Simulation summary

We ran DFT (PBEsol) on the open step along [11-2] on the N-ended (111) surface of cubic TiN (Fm-3m) (unreconstructed, one layer high, from the vicinal (375) surface with terraces 7.4 Å wide, second lowest-energy edge termination in PBEsol at midway chemical potentials, whose least coordinated atom is N with 2 neighbours, stoichiometric, for the N atom with 2 neighbours within 2.53 Å) and found that its atomic shift from the bulk-truncated position perpendicular to the vicinal plane (positive toward the vacuum) is -0.19 angstrom and its mean bond strain with respect to the bulk crystal is -14.9 %. We ran DFT (PBEsol) on the step along [001] on the (110) surface of WSi2 (C11b structure, unreconstructed, one layer high, from the vicinal (210) surface with terraces 6.8 Å wide, mean over the Si atoms with 6 neighbours within 3.13 Å) and found that its atomic shift from the bulk-truncated position perpendicular to the vicinal plane (positive toward the vacuum) is 0.00 angstrom and its mean bond strain with respect to the bulk crystal is -0.2 %.